First-principles data

MgCd2Zn3S6 [Cm] by HSE06 → mean distance from the S site to its 4 nearest neighbours 2.435 Å
HgCdMgS3 [Cm, monoclinic] by r²SCAN → mean distance from the S site to its 4 nearest neighbours 2.521 Å